DFT results

Q: What does PBEsol ΔSCF on r2SCAN+rVV10 geometries give for an O atom (bonded to C) of intact adsorbed Co(CO)3(NO) on bare RuAl(110) surface (at a coverage of 1.00/nm²) (remark: its lab check passed, but had no case like this; at best metastable, as a reacted form is lower; a charge-transfer final state, so the main line may lie higher)?
A: The binding energy Eb of the oxygen 1s level with respect to the Fermi energy after calibration to one experimental line is 532.50 eV.

Q: What does LC-ωPBE-D3(BJ)/SMD//B3LYP-D4 give for the oxidation of the Si-Si bond in the silicon cluster model SiH(SiH3)(OH)-SiH3 by H2O2 in aqueous solution (+3 explicit H2O, 1 M etchant, 1-step oxidation) (remark: this method missed its lab check; the change with temperature is unreliable; a lower path may exist)?
A: The log10(k_Eyring/s⁻¹) per bond at 80 °C with 1 mol/L etchant is -7.5.